formula & system & method & remark & result \\
\hline
short-circuited Mo(110)/Hf$_{0.5}$Zr$_{0.5}$O$_2$(001)/Mo(110) capacitor with a polar Pca2_1 film & 8 cation planes thick, ordered alloy, bcc Mo strained to fit the film, single domain, polarization counted from cubic fluorite, with Sn in place of all the outermost cations at its top interface, polarized away from the top interface & r²SCAN+rVV10 & not checked against measurements; an interface reacted & mid-film out-of-plane polarization as a fraction of the bulk value 81 % \\
Rh(acac)3* ⟶ Rh(CH$_3$C(O)CHC(CH$_2$)O)(acac)2* + H* over Rh(211) at an acac precoverage of 1.1 nm⁻² & 1.78 nm² cell, acac: acetylacetonate & harmonic transition-state theory on optB88-vdW//rev-vdW-DF2 & the same calculation in rev-vdW-DF2 missed its lab check on clean surfaces' barriers; the barrier may be too high, as the path starts above the reactants' lowest state; any barrier to entering the layer is left out; may be too fast, as any rise to the separated fragments isn't counted & log10(reaction probability per collision from the gas) at 300 °C, site blocking by the layer ignored 0.0 \\
Ge(111) with one H on each top Ge atom & etch step (*Ge)GeBr3 + Br(g) → *Ge• + GeBr4(g) (Br• breaking the last Ge-Ge back bond; once the site has reacted with 2 HBr), simulation cell with a 1.25 nm² cross-section parallel to the surface & rev-vdW-DF2//r²SCAN+rVV10 & r2SCAN+rVV10 missed its lab check on barriers; a barrierless path may exist; its electronic state is in doubt; semilocal DFT tends to lower or remove radicals' barriers & activation energy from the adsorbed state 0.33 eV; reverse barrier from the adsorbed products 1.71 eV; overall energy barrier, desorption included (largest energy rise from any state to any later state) 0.40 eV \\
amorphous hydrogenated silicon with 10 at.% hydrogen content (simulated as H$_{12}$Si$_{108}$) & reaction Si-H + HCl → Si-Cl + H2 of one molecule with one Si-H bond, at one 1.49 Å bond picked as typical, with the attacked Si bonded to 2 H and 2 Si, and the leaving H to 1 Si, in the product & r²SCAN+rVV10 & a learned potential made the glass & distance between the attacked Si and the Cl of the molecule 2.10 Å \\
α-cristobalite SiO$_2$(101) terminated by 4.9 non-geminal single silanol groups per nm² & reaction O-GaEt2* + O3 → O-GaEt(CH2CH2-OOOH)* (oxidant's insertion; following O-H* + GaEt3 → O-GaEt2* + C2H6; the grafted Ga is bonded to one O and one OH of the surface), cell cross-section 1.63 nm² parallel to the surface & transition-state theory on HSE06-D3(BJ)//r²SCAN+rVV10 & not checked against measurements; a higher saddle may lie on the way; a lower path may exist; an electron probably moves on adsorption; one determinant describes ozone poorly; the surface has already gained unpaired spins & lg(k/s⁻¹), adsorbed state → TS, at 100 °C 0.2; lg(k/s⁻¹), adsorbed state → TS, at 200 °C 2.6; lg(k/s⁻¹), adsorbed state → TS, at 300 °C 4.2; lg(k/s⁻¹), adsorbed state → TS, at 400 °C 5.3 \\
a-Ga-Zn-O (cation ratio Ga:Zn = 1:2) & O atom (bonded to 1 Ga and 3 Zn; 2.88 Å from the defect) at an O vacancy (charge +2; the missing O was bonded to 1 Ga and 3 Zn; nearest metals Zn at 2.5 Å, Zn at 2.7 Å, Zn at 2.8 Å, Zn at 2.9 Å and Ga at 3.0 Å) & LAK on r²SCAN geometries & such values missed their lab check; a learned potential made the glass; includes a lasting rearrangement of the glass & ¹⁷O NMR quadrupolar coupling parameter C_Q 3.30 MHz \\
amorphous In-Ga-Zn-O (In:Ga:Zn = 1:2:1) & 11 non-hydroxyl O atoms (those within 4 Å of the defect) at interstitial H (charge -1; as a hydroxyl; nearest metals Ga at 2.3 Å, Ga at 2.4 Å, In at 2.5 Å, Ga at 2.6 Å and In at 2.9 Å) & r2SCAN & not checked against measurements; a learned potential made the glass; metals trap two of the electrons, and in HSE06 such forms are almost never as stable as charge +1; includes a lasting rearrangement of the glass; without the cell's charged background, about 0.2 eV higher per unit of positive charge & average O 1s XPS binding-energy shift (initial-state approximation, referenced to the same atoms without the defect) -0.18 eV \\
aqueous acid attack by H$_3$O⁺ on cluster-modeled SiO$_2$ (Si(OSiH$_3$)F$_2$-OSiH$_3$) with hydrolytic Si-O bond rupture & extra explicit waters: 6, etchant: 1 M, mechanism: associative & B3LYP-D4/C-PCM & this method missed its lab check; probably too high, as the hydronium must stay beside the bond & rise in G at 25 °C evaluated between the same two points as the ωB97M-V barrier 59.4 kJ mol⁻¹ \\